DFT results

With r²SCAN, we obtain for orthorhombic Ga2MoO6 in Pbcn a volumetric mass density of 6.01 g/cm^3, a signed distance to the hull of all other phases (positive above) of 55 meV/atom and an atomisation energy per atom of 5.18 eV/atom. With r²SCAN, we obtain for NiAlGe in P4/nmm (no spin) a volumetric mass density of 5.90 g/cm^3, an atomisation energy per atom of 4.39 eV/atom and an electronic density of states at the Fermi level N(E_F) of 0.359 per eV per atom. With r²SCAN, we obtain for hexagonal MnNiP in P-62m a volumetric mass density of 6.79 g/cm^3, a signed distance to the hull of all other phases (positive above) of -55 meV/atom, an atomisation energy per atom of 4.39 eV/atom and an electronic density of states at the Fermi level N(E_F) of 0.26 per eV per atom. Calculations on tetragonal TiGe3 in I4/mmm with r²SCAN yield a volumetric mass density of 6.01 g/cm^3, a signed distance to the hull of all other phases (positive above) of 208 meV/atom, an atomisation energy per atom of 4.20 eV/atom and an electronic density of states at the Fermi level N(E_F) of 0.52 per eV per atom. With r²SCAN, we obtain for triclinic Mg3MoN4 in P-1 a volumetric mass density of 4.55 g/cm^3 and an atomisation energy per atom of 4.65 eV/atom. Calculations on triclinic SnMo2Se5 in P-1 with r²SCAN+rVV10 yield a volumetric mass density of 6.50 g/cm^3, a signed distance to the hull of all other phases (positive above) of 17 meV/atom and an atomisation energy per atom of 4.29 eV/atom. Calculations on rhombohedral aluminium monotelluride (AlTe) in R3m with r²SCAN yield a volumetric mass density of 3.92 g/cm^3, a signed distance to the hull of all other phases (positive above) of -3 meV/atom and an atomisation energy per atom of 3.40 eV/atom. Calculations on Ti5Ge in Cmcm with r²SCAN yield a volumetric mass density of 5.25 g/cm^3, a signed distance to the hull of all other phases (positive above) of 51 meV/atom, an atomisation energy per atom of 4.83 eV/atom and an electronic density of states at the Fermi level N(E_F) of 0.73 per eV per atom. Calculations on monoclinic Tl4TiO4 in P21/m with r²SCAN yield a volumetric mass density of 7.68 g/cm^3, a signed distance to the hull of all other phases (positive above) of 16 meV/atom and an atomisation energy per atom of 4.30 eV/atom. Calculations on monoclinic NiAu4S3 in Pm with r²SCAN+rVV10 yield a volumetric mass density of 10.75 g/cm^3, a signed distance to the hull of all other phases (positive above) of 43 meV/atom, an atomisation energy per atom of 3.83 eV/atom and an electronic density of states at the Fermi level N(E_F) of 0.17 per eV per atom. Calculations on monoclinic CuFeHf2O6 in P21/c with r²SCAN+U yield a volumetric mass density of 7.78 g/cm^3. With r²SCAN, we obtain for monoclinic Ta3V in Pm a volumetric mass density of 14.37 g/cm^3 and an electronic density of states at the Fermi level N(E_F) of 0.67 per eV per atom. With r²SCAN, we obtain for tetragonal V9Cr3Ni4 in P4/mmm a volumetric mass density of 6.95 g/cm^3, a signed distance to the hull of all other phases (positive above) of 113 meV/atom, an atomisation energy per atom of 4.48 eV/atom and an electronic density of states at the Fermi level N(E_F) of 0.70 per eV per atom. Calculations on W2Be2C3 in P63/mmc with r²SCAN yield a volumetric mass density of 11.42 g/cm^3, a signed distance to the hull of all other phases (positive above) of 14 meV/atom, an atomisation energy per atom of 6.84 eV/atom and an electronic density of states at the Fermi level N(E_F) of 0.08 per eV per atom. Calculations on orthorhombic Mn5CoP5 in Cmc21 with r²SCAN+rVV10 yield a volumetric mass density of 5.49 g/cm^3, an atomisation energy per atom of 4.13 eV/atom and an electronic density of states at the Fermi level N(E_F) of 0.342 per eV per atom. With r²SCAN, we obtain for CoSbTe in Pmn21 a volumetric mass density of 8.16 g/cm^3, a signed distance to the hull of all other phases (positive above) of -21 meV/atom, an atomisation energy per atom of 3.36 eV/atom and an electronic density of states at the Fermi level N(E_F) of 0.22 per eV per atom. When CoSbTe (marcasite type, Pnnm) is measured, the density is 8.11 g/cm³ (298 K, X-ray density).